DFT results

a single Ir adatom at a close-packed step of Cu(100) by transition-state theory on RPBE with r2SCAN+rVV10's prefactor (remark: the same calculation in r2SCAN+rVV10 missed its lab check on barriers; the adatom is metastable, as it's lower once it enters or rearranges the surface; the prefactor is assumed, and may be tenfold off) => rate constant k(25 °C) per path for descent of the step by the exchange mechanism 130000 s⁻¹, rate constant k(100 °C) per path for descent of the step by the exchange mechanism 4e+06 s⁻¹, rate constant k(250 °C) per path for descent of the step by the exchange mechanism 1.9e+08 s⁻¹, rate constant k(400 °C) per path for descent of the step by the exchange mechanism 1.7e+09 s⁻¹
Mo adatom at a close-packed step on Mo(110) with Bi at alternate step-edge sites by transition-state theory on RPBE with r2SCAN+rVV10's prefactor (remark: the same calculation in r2SCAN+rVV10 missed its lab check on barriers; the adatom is metastable, as it's lower once it enters or rearranges the surface; the added element's arrangement is assumed; the prefactor is assumed, and may be tenfold off) => rate constant k(25 °C) per path for descent of the step by the exchange mechanism 3.4e+06 s⁻¹, rate constant k(100 °C) per path for descent of the step by the exchange mechanism 4.9e+07 s⁻¹, rate constant k(250 °C) per path for descent of the step by the exchange mechanism 1e+09 s⁻¹, rate constant k(400 °C) per path for descent of the step by the exchange mechanism 5.5e+09 s⁻¹
a single Rh adatom at a B step (with a triangular microfacet), with Al in every second site of its edge, of Rh(111) by transition-state theory on PBEsol (remark: the same calculation in r2SCAN+rVV10 missed its lab check on barriers; the adatom is metastable, as it's lower once it enters or rearranges the surface; the added element's arrangement is assumed; the prefactor is assumed, and may be tenfold off) => rate constant k(25 °C) per path for descent of the step by the exchange mechanism 1.2e+10 s⁻¹, rate constant k(100 °C) per path for descent of the step by the exchange mechanism 3.5e+10 s⁻¹
Ru monomer at a triangular-microfacet B step of Ru(0001) with every third edge atom replaced by Si by transition-state theory on r2SCAN+rVV10 with PBEsol's prefactor (remark: this method missed its lab check on barriers; functionals disagree on its spin; the slab's magnetism may be an artefact; the added element's arrangement is assumed; the prefactor is assumed, and may be tenfold off) => rate constant k(25 °C) per path for descent of the step by the exchange mechanism 7.1e+08 s⁻¹, rate constant k(100 °C) per path for descent of the step by the exchange mechanism 3.9e+09 s⁻¹, rate constant k(250 °C) per path for descent of the step by the exchange mechanism 2.7e+10 s⁻¹, rate constant k(400 °C) per path for descent of the step by the exchange mechanism 8.1e+10 s⁻¹
single Ir adatom at an A-type step on Ir(111) with Ag in every other edge site by transition-state theory on RPBE with r2SCAN+rVV10's prefactor (remark: the same calculation in r2SCAN+rVV10 missed its lab check on barriers; the adatom is metastable, as it's lower once it enters or rearranges the surface; the added element's arrangement is assumed; the prefactor is assumed, and may be tenfold off) => rate constant k(25 °C) per path for descent of the step by the exchange mechanism 220000 s⁻¹, rate constant k(100 °C) per path for descent of the step by the exchange mechanism 6.1e+06 s⁻¹, rate constant k(250 °C) per path for descent of the step by the exchange mechanism 2.7e+08 s⁻¹, rate constant k(400 °C) per path for descent of the step by the exchange mechanism 2.1e+09 s⁻¹